With r²SCAN, we obtain for an O atom (bonded to 3 Ga at 1.83 to 1.95 Å) in amorphous multicomponent oxide with In, Ga and Zn cations in a mole ratio of 2:3:1 (pristine structure from quench run 8) (remark: such values missed their lab check; a learned potential made the glass) a quadrupole coupling C_Q of ¹⁷O of 5.41 MHz and a field-gradient asymmetry η of 0.43.
With HSE, we obtain for W on C's site in C (space group Fd-3m) (charge -1, spin 1/2, about D2d symmetry, nucleus: W with 12 C at 1.86 to 2.60 Å, part of the defect and with the most spin) (remark: transition-metal guests' couplings missed their lab check; much of the isotropic part may be the PAW potential's error; the PAW potential made test molecules' isotropic parts too large; the orbital term is left out, and may be large; the isotropic part lacks core polarization; in a test radical the isotropic part was over 25% off the all-electron value) an isotropic ¹⁸³W hyperfine coupling a of -80.5 MHz.
Calculations on the reaction Ga(C2H5)3(g) → Ga(C2H5)2* + C2H5* (dissociative adsorption; Ga(C2H5)2 goes to the N atom and C2H5 to the Al atom) at two bonded surface atoms (bare Al and bare N) on clean AlN(11-20) (1.07 nm² cell) with RPBE//r2SCAN+rVV10 (remark: r2SCAN+rVV10 missed its lab check on barriers; a lower path may exist) yield an activation barrier (from the adsorbed state) of 0.40 eV, a transition-state energy (relative to the separated reactants) of -0.18 eV and a reverse barrier of 0.09 eV.
Calculations on MoOF₄ adsorbed on the Mo(110) surface precovered with 10.7 × 10^14 F atoms/cm² (cell cross-section 1.12 nm^2) with rev-vdW-DF2 (remark: the layer rearranges into a higher form than its reference, and a lower one may exist; an adsorbed state may be short-lived; the layer has a lower arrangement that the search missed) yield a shortest bond from adsorbate Mo to surface Mo of 2.65 Å, a shortest bond from adsorbate F to surface Mo of 2.11 Å, a shortest bond from adsorbate O to surface Mo of 2.06 Å, a longest Mo-F bond length within the adsorbate of 2.04 Å and a Mo-O bond length within the adsorbate of 2.07 Å.